Computed values

At the r²SCAN+SOC level, orthorhombic Np2KTe6 (Immm, No. 71) (+3% equibiaxial strain in (001), other strain components zero) (remark: doubtful: the k-mesh, or the interpolation on it, may be too coarse) shows a maximum site-projected spin moment of 3.351 μ_B.
At the BEEF-vdW level, triclinic Ag2BeSiTeSe3 (P1, No. 1) (remark: doubtful: it includes the strain energy of another functional's geometry) shows an E_f of -0.3 eV per atom.
According to LDA, L12 TiAl3 (Pm-3m) has an atomic volume of 15 Å³/atom.
According to r2SCAN, NiPtF6 (R-3) (remark: doubtful) has an electron effective mass m* of 3.11 m0.
According to EAM (force field), monoclinic Mo7W5 (P2/m, No. 10) ((001) plane strained biaxially by -1%) has an energy relative to the unstrained structure of 5.003 meV per atom and an average in-plane stress (tensile positive) of -5.112 GPa.
According to vdW-DF3-opt1, Mg4HgS5 (R-3m) (remark: doubtful: it includes the strain energy of another functional's geometry) has an E_f of -1.3 eV per atom.
At the r²SCAN-L level, monoclinic IrNi2Mn3Si6 (C2/m, No. 12) shows a density of states N(E) averaged over approximately E_F ± 0.4 eV of 0.471 states/eV per atom.
At the HSE06 level, cubic AgIr7 (Fm-3m, No. 225) shows a density of states N(E) averaged over approximately E_F ± 0.2 eV of 0.800 states/eV per atom, a G_Hill of 171.9 GPa, a polycrystalline Young's modulus (Hill) of 441.8 GPa, a C11 of 498.0 GPa, a C12 of 265.3 GPa and a C44 of 223.2 GPa.